Calculated properties

formula  symmetry  case  theory  spin density integrated over the atom's Voronoi cell [electrons]
monoclinic hafnium dioxide  P21/c  C–Ta complex (C_{O}–Ta_{Hf}), charge -2, spin 1/2, on the O site with 4 Hf at a mean 2.20 Å, about C1 symmetry, nucleus: Ta with 1 C at 2.03 Å and 6 O at 2.08 to 2.28 Å, part of the defect and with the most spin  r2SCAN on HSE06 geometries  0.545